{"compound": "Ga₃InP₂As₂", "space_group": "P3m1", "method": "vdW-DF2", "lowest optical-branch frequency at the BZ center (negative for an imaginary mode) [cm-1]": 43.51}
{"compound": "Be₄SeO₃", "space_group": "P4̄3m", "method": "hybrid DFT (HSE06)", "computed VBM–CBM gap [eV]": 2.68}
{"compound": "SnHfZn₂Mg₂O₈", "space_group": "C2/m", "method": "DFT-PBEsol", "computed minimum direct band gap [eV]": 2.505}
{"compound": "Pd₃Ta", "space_group": "Pmmn", "method": "DFT (r2SCAN)", "D_calc [g/cm3]": 13.65, "⟨dNN⟩ [Å]": 2.744, "length of lattice vector a [Å]": 4.563, "b lattice parameter [Å]": 5.489, "c [Å]": 4.860, "average distance from the Pd site to its 12 nearest neighbors [Å]": 2.783}
{"compound": "Zn₄HgCdS₂Te₄", "space_group": "C222", "method": "hybrid DFT (HSE06)", "D_calc [g/cm3]": 5.756, "⟨dNN⟩ [Å]": 2.568, "length of lattice vector a [Å]": 6.040, "b lattice parameter [Å]": 18.17, "c [Å]": 6.040, "mean Cd–neighbor distance (4 nearest neighbors) [Å]": 2.790}
{"compound": "PdRuAs", "space_group": "P4/nmm", "method": "hybrid DFT (HSE06)", "average DOS within approximately ±0.2 eV of the Fermi level [states/eV per atom]": 0.720}
{"compound": "P2SSe2", "space_group": "C2/m", "method": "PET-OMAD-S+D3(BJ) (machine-learned potential)", "remark": "doubtful: it relaxed to a cell whose proportions differ from the given one's by over 8%", "mean atomic volume [Å³ per atom]": 18.6}
{"compound": "Cd₂Zn₂SSeTe₂", "space_group": "Fmm2", "method": "hybrid DFT (HSE06)", "maximum phonon frequency at Γ (simulation cell) [cm-1]": 259.7, "E_mix (ref. Cd₄SSeTe₂ and Zn₄SSeTe₂, both I4̄2m) [meV/atom]": 11.58}
{"compound": "GaCd₂PN₄", "space_group": "Pmn2₁", "method": "PET-OMat-S (machine-learned potential)", "K0 [GPa]": 144}
{"compound": "CaMgO₂", "space_group": "R3̄m", "system": "ε_biax = -1.6% in the (0001) plane", "method": "DFT-PBEsol", "lowest optical-branch frequency at the BZ center (negative for an imaginary mode) [cm-1]": 216.1, "relative permittivity εr (electronic contribution, averaged over directions)": 3.680, "isotropically averaged refractive index n(λ → ∞)": 1.918, "birefringence (ne − no)": 0.007}
{"compound": "Ag₂Na₄Br₅Cl", "space_group": "Cmmm", "method": "DFT (r2SCAN)", "enthalpy of formation [eV/atom]": -1.46}
{"compound": "ZrRh2Zn", "space_group": "Fm-3m", "system": "on the lattice of TiRh2Zn", "method": "DFT (r2SCAN)", "⟨dNN⟩ [Å]": 2.618, "average distance from the Zr site to its 8 nearest neighbors [Å]": 2.618}